Calculated properties

Ti_Mg-V_O in MgO (charge 0, spin 1, about C4v symmetry, nucleus: Mg with 6 O at 2.09 to 2.11 Å, 3.07 Å from the atom with the most spin, mean of 4 alike) was studied in DD-PBE0 on HSE06 geometries (remark: the isotropic part lacks core polarization), where its isotropic ²⁵Mg hyperfine coupling a equals -0.28 MHz and its axial ²⁵Mg hyperfine coupling b (A∥ = a + 2b) equals -0.14 MHz.
Mg_Al-N_O in α-Al₂O₃ (charge -1, spin 1/2, about C1 symmetry, nucleus: Mg with 5 O at 1.93 to 2.12 Å and 1 N at 2.18 Å, part of the defect, 2.18 Å from the atom with the most spin) was studied in r2SCAN on HSE06 geometries (remark: the isotropic part lacks core polarization), where its isotropic ²⁵Mg hyperfine coupling a equals -2.97 MHz and its axial ²⁵Mg hyperfine coupling b (A∥ = a + 2b) equals -1.30 MHz.